First-principles data

We ran harmonic transition-state theory on RPBE//rev-vdW-DF2 on the reaction MoCp2Cl2* + B* → MoCp2Cl* + BCl* on Mo(110) (remark: an adsorbate's ring lies on the surface, and has nearly left its metal; the barrier may be far too high, as the path may not begin at the reactant's lowest pose) and found that its log10 kb (s⁻¹ per site, unit coverages) at 300 °C is -17.0.
We ran harmonic transition-state theory on optB88-vdW//rev-vdW-DF2 on the reaction Ir(cod)(Cp)* + H* → Ir(cod)* + CpH* on Ir(211) (cod: 1,5-cyclooctadiene) (remark: the same calculation in rev-vdW-DF2 missed its lab check on barriers; the saddle is only one stage's, and another may be higher; the barrier may be far too high, as the path may not begin at the reactant's lowest pose; DFT didn't follow the whole path) and found that its log10 kb (s⁻¹ per site, unit coverages) at 300 °C is -24.4.
We ran harmonic transition-state theory on optB88-vdW//rev-vdW-DF2 on the reaction Ru(C2H5)Cp(CO)2* + O* → Ru(C2H4)Cp(CO)2* + OH* on Ru(10-15) (remark: the same calculation in rev-vdW-DF2 missed its lab check on barriers; an adsorbate's ring lies on the surface, and has nearly left its metal) and found that its log10 kb (s⁻¹ per site, unit coverages) at 300 °C is -14.5.
We ran harmonic transition-state theory on r2SCAN+rVV10//rev-vdW-DF2 on N2O* dissociation to NO* + N* on O/Rh(111) with 9.9 O atoms/nm² (periodic surface cell of 1.01 square nanometres) (remark: the same calculation in rev-vdW-DF2 missed its lab check on clean surfaces' barriers; the layer rearranges into a higher form than its reference, and a lower one may exist; the barrier may be far too high, as the path may not begin at the reactant's lowest pose; the search may have missed a lower arrangement of the layer; the saddle is mainly another motion than the bond's breaking; the slab's lower magnetic state isn't used) and found that its log10 kb (s⁻¹ per site, unit coverages) at 300 °C is 0.7.
When the reaction NiCp(NO)* → Ni(Cp)* + NO* on Al-terminated NiAl(100) is calculated with harmonic transition-state theory on r2SCAN+rVV10//rev-vdW-DF2 (remark: the same calculation in rev-vdW-DF2 missed its lab check on barriers; it probably has a faster way to split; no saddle, as the path falls straight to the products), the log10 kb (s⁻¹ per site, unit coverages) at 300 °C is -3.9 and the log10 of the reactive sticking coefficient at 300 °C is 0.0.
When dissociation of adsorbed Si3H8 into SiH3SiH2SiH2* and H* on Si-terminated Mo3Si(110) bearing 3.0 CO per nm² (periodic surface cell of 1.35 square nanometres) is calculated with harmonic transition-state theory on rev-vdW-DF2 (remark: this method missed its lab check on clean surfaces' barriers), the log10 kb (s⁻¹ per site, unit coverages) at 300 °C is 11.5 and the log10(reaction probability per collision from the gas) at 300 °C, site blocking by the layer ignored is 0.0.